hybrid DFT (HSE06) gives triclinic CuMoSe4 [P-1] (P-1 order with 67% unlike pairs) (remark: doubtful: it includes the strain energy of another functional's geometry) a ΔHf of -0.13 eV per atom.